Computed values

[HSE06] wurtzite ZnO, substitutional P impurity at the O site (P_{O}), total magnetic moment 1 μB for q = +6 and 0 μB for q = +5 (remark: it has rearranged away from the named sites; the same atoms are lower as another defect; an unsure charge correction; one vibration describes it poorly; such values missed their lab check): mean number of phonons emitted (Huang–Rhys factor) on relaxing in charge state +6 from the charge +5 geometry = 79, effective phonon energy ħΩ in charge state +6, along the +6/+5 configuration coordinate = 12 meV, mean number of phonons emitted (Huang–Rhys factor) on relaxing in charge state +5 from the charge +6 geometry = 69, effective phonon energy ħΩ in charge state +5, along the +6/+5 configuration coordinate = 12 meV, free-to-bound emission linewidth at 0 K (electron capture in charge state +6) = 0.32 eV